DFT results

Crystal & Symmetry & Functional & CIELAB lightness & a* (CIELAB colour) & b* (CIELAB color) & Chroma (C*$_{ab}$) \\
\hline
Au1 Co1 Se4 & P2/m, #10 & DFT (r2SCAN) & 76 & -1 & 3 & 4 \\
Co1 In2 La6 Ru1 & Fm$\bar{3}$m, #225 & DFT (r2SCAN) & 77 & -3 & 5 & 6 \\
Al3 Sr3 Zn1 & C2/m, #12 & DFT (r2SCAN) & 77 & 0.00 & 2 & 2 \\
Mg9In2Sn & P4/mmm & DFT (r2SCAN) & 91 & 1 & 0.00 & 1 \\
η-AuSn$_4$ & Ccce, #68 & DFT (r2SCAN) & 90 & -1 & 0.00 & 1 \\
Ag2 Al7 Mg3 & R$\bar{3}$m, #166 & DFT (r2SCAN) & 91 & -1 & -1 & 1 \\
In3 Ir1 Zr12 & P4/mmm, #123 & DFT (r2SCAN) & 81 & 0.00 & 4 & 4 \\
In1 Ti3 & Pm$\bar{3}$n, #223 & DFT (r2SCAN) & 80 & 3 & 6 & 7 \\
Ni1 Ru1 Sc1 Sn1 & F$\bar{4}$3m, #216 & DFT (r2SCAN) & 74 & 2 & -2 & 3 \\
Ag1 Al1 Ba1 Sn2 & I$\bar{4}$m2, #119 & DFT (r2SCAN) & 80 & 0.00 & 0.00 & 0.00 \\
Ag1 Ba2 In1 & P2$_1$/m, #11 & DFT (r2SCAN) & 74 & 4 & 10 & 11 \\
Ca1 Cu1 Sn2 & P2$_1$/m, #11 & DFT (r2SCAN) & 77 & 1 & 2 & 2 \\
Ba1 In4 La1 Rh2 & Amm2, #38 & DFT (r2SCAN) & 76 & 0.00 & 0.00 & 0.00 \\
Al2 Au1 Pd6 & Fmmm, #69 & DFT (r2SCAN) & 81 & 1 & 6 & 6 \\
C2 S1 Si1 Zr4 & P$\bar{6}$m2, #187 & DFT (r2SCAN) & 75 & 3 & 5 & 6 \\
Cu1 Y2 Zn1 & P4/mmm, #123 & DFT (r2SCAN) & 73 & 2 & 5 & 6 \\
Mo5 Ta1 V4 & P4/mmm, #123 & DFT (r2SCAN) & 81 & -2 & 3 & 3 \\
Co2 La5 Mg1 & Immm, #71 & DFT (r2SCAN) & 80 & 1 & 0.00 & 1 \\
Ag10 Ga1 Mg6 & P$\bar{3}$1m, #162 & DFT (r2SCAN) & 89 & 2 & -2 & 3 \\
Sr2Au2SbAs & P-6m2 & r2SCAN+rVV10 & 76 & -2 & 3 & 4 \\
Ge1 La4 Se1 Te2 & P2/m, #10 & r2SCAN+rVV10 & 59 & 0.00 & -1 & 1 \\
La3Mg3PdAu2 & P-62m & DFT (r2SCAN) & 82 & -2 & 7 & 7 \\
Fe1 K1 O8 Tc2 & C2/m, #12 & r2SCAN+U & 39 & -2 & -9 & 9 \\
Ga1 Ge3 Rh4 & R3, #146 & DFT (r2SCAN) & 77 & -2 & 0.00 & 2 \\
Gd1 Ni1 P1 & P6$_3$/mmc, #194 & DFT (r2SCAN) & 68 & 2 & 3 & 4 \\
Fe1 O6 Os1 Sr1 & P312, #149 & r2SCAN+U & 55 & 0.00 & -8 & 8 \\
Pd8Sn2Bi & C2/m & DFT (r2SCAN) & 78 & 1 & 2 & 2 \\
Sc3HfNi4 & I4/mmm & DFT (r2SCAN) & 66 & -1 & -3 & 3 \\
RhZn5 & Immm & DFT (r2SCAN) & 75 & 0.00 & -2 & 2 \\
Ca5AgAl2 & I4/mcm & DFT (r2SCAN) & 88 & -2 & 2 & 3 \\
Mo2 Ta5 W5 & C2/m, #12 & DFT (r2SCAN) & 78 & 2 & 2 & 3 \\
Sr2EuSe3 & P-3m1 & r2SCAN+rVV10 & 48 & 1 & -5 & 5 \\